PBE0-D3(BJ)//ωB97X-D3(BJ) predicts that the gas-phase dissociative electron attachment e⁻ + Nb(NMe2)4 → Nb(NMe2)3⁻ + NMe2 (remark: not checked against measurements; a ground state's spin is unsure) has a thermochemical threshold energy at 0 K of 3.18 eV.

harmonic transition-state theory on r2SCAN+rVV10//rev-vdW-DF2 gives the reaction Mo(PhEt)2* → Mo(cyclo[C(CHCH3)CHCHCHCHCH])(PhEt)* + H* on Mo(110) precovered with 4.6 O per nm² (1.75 nm² cell, PhEt: ethylbenzene) (remark: the same calculation in rev-vdW-DF2 missed its lab check on clean surfaces' barriers; any barrier to entering the layer is left out; may be too fast, as any rise to the separated fragments isn't counted) a log10 of the reaction probability per collision from the gas (300 °C, if the layer doesn't block it) of 0.0.

harmonic transition-state theory on r2SCAN+rVV10//rev-vdW-DF2 predicts that *HfNCl2 + *H → *HfNCl + *HCl on the mixed Hf/N-terminated HfN(100) surface (remark: the same calculation in rev-vdW-DF2 missed its lab check on barriers; the program warned about an electronic state; freeing the products takes more than this barrier; a much lower path may exist; only an estimate, as no saddle converged; a reactant or product has no intact minimum) has a log10 of the forward rate constant in s⁻¹ (200 °C, per site at unit coverages) of -21.6, a log10 of the forward rate constant in s⁻¹ (300 °C, per site at unit coverages) of -15.5 and a log10 of the forward rate constant in s⁻¹ (400 °C, per site at unit coverages) of -11.1.

Experiment gives Mo3Ge (Pm-3n) an electron–phonon coupling constant of 0.46 (A15, by McMillan's formula, disordered sample, residual resistivity about 45 uohm cm, mu*=0.1). RPBE gives A15 Mo3Ge (remark: not checked against measurements) an electron-phonon coupling constant λ of 0.483, a transport electron-phonon coupling constant λ_tr of 0.466 and a logarithmic average phonon energy ω_log of 21.4 meV.

DFT-PBEsol gives anatase (TiO2)_8 containing 1 substitutional Zr at Ti positions ((001) film at +2% biaxial strain, space group P2) (remark: not checked against measurements) a lowest zone-center optical phonon (24-atom cell, no LO-TO splitting) of 54 cm-1 and a highest zone-center optical phonon (24-atom cell, no LO-TO splitting) of 799 cm-1.

ωB97M-V/C-PCM//B3LYP-D4 gives HF-induced Ge-H cleavage in GeH2(GeH3)-H (Ge cluster model, aqueous) (3 further explicit waters, etchant at 1 mol/L, direct path with no adduct) (remark: this method missed its lab check) a Gibbs energy of the reactant complex relative to the separated reactants (25 °C) of 41.7 kJ/mol, a Gibbs energy of the transition state relative to the separated reactants (Ge-F forms, Ge-H breaks and 4 H transfers, 25 °C) of 154.5 kJ/mol and a Gibbs energy of the product complex relative to the separated reactants (25 °C) of 27.8 kJ/mol.

harmonic transition-state theory on r2SCAN+rVV10//rev-vdW-DF2 predicts that the reaction SiCl2CH2CHCH2* → CH2CHCH2* + SiCl2* on Si-terminated CoSi2(111) (remark: the same calculation in rev-vdW-DF2 missed its lab check on barriers) has a log10 of the forward rate constant in s⁻¹ (200 °C) of 5.3, a log10 of the forward rate constant in s⁻¹ (300 °C) of 6.9, a log10 of the forward rate constant in s⁻¹ (400 °C) of 7.9 and a log10 of the backward rate constant in s⁻¹ (300 °C, per site at unit coverages) of 7.6.

HSE06 ΔSCF on r2SCAN+rVV10 geometries gives a C atom (in C2H4O; bonded to H, O and C, and to O of the surface) of reacted MeCHO (turned into C2H5O2 (with OH from the slab, on Si)) on OH-terminated α-cristobalite SiO2(101) bearing 4.9 single Si–OH groups per square nanometer (coverage 0.61 per nm²) (remark: not checked against measurements; other products may be lower) a core-level C 1s binding-energy shift (relative to C bonded to H, O and C in gaseous MeCHO) of -0.17 eV.

PBE0-D3(BJ)//ωB97X-D3(BJ) predicts that dissociative electron capture by gaseous ReO3Br to give ReO3⁻ and atomic bromine (remark: not checked against measurements) has a thermochemical threshold energy at 0 K of 0.26 eV.

CCSD(T)//ωB97X-D3(BJ) gives the dissociative attachment process e + CH2(SiCl3)2 → H⁻ + SiCl3CHSiCl3 in the gas phase (parent molecule: bis(trichlorosilyl)methane) (remark: not checked against measurements) a thermochemical threshold energy at 0 K of 3.55 eV.

ωB97M-V//ωB97X-D3(BJ) predicts that the gas-phase dissociation Hf(MeCp)(NMe2)3⁺ → Hf(NMe2)3 + MeCp⁺ (remark: not checked against measurements; a ground state's spin is unsure) has a dissociation energy at 0 K of 5.71 eV.

r2SCAN on HSE06 geometries predicts that the O–vacancy complex (O_i–Va_Si) in 4H-SiC (P6_3mc, #186) (4H polytype, charge -1, spin 1/2, on the hexagonal site of Si, about Cs symmetry) has a net spin on all the C atoms of 0.90 electrons, a net spin on all the O atoms of 0.05 electrons and a net spin on all the Si atoms of 0.05 electrons.